Calculated properties

Rb₂Mg(CO₃)₂ (space group R-3m) by DFT-r2SCAN → magnetic moment 0.0 μB/atom
FeSbO3 (space group P4mm) by PBE+U → magnetic moment 0.0 μB/atom
Mn3Pd2F10 (space group Pbcn) by r2SCAN+U → magnetic moment 0.0 μB/atom
sulfamide (O₂N₂H₄S) by DFT-PBE → magnetic moment 0.0 μB/atom
NdMg₂Pt₃In₃ (space group Amm2) by DFT-r2SCAN (remark: 4f moments left out) → magnetic moment 0.0 μB/atom
La₂Au (space group Pnma) by DFT-r2SCAN → magnetic moment 0.0 μB/atom
Mg(ClO₄)₂ (space group I-4m2) by r2SCAN+rVV10 → magnetic moment 0.0 μB/atom
KMnF4 (space group R-3) by r2SCAN+U → magnetic moment 0.7 μB/atom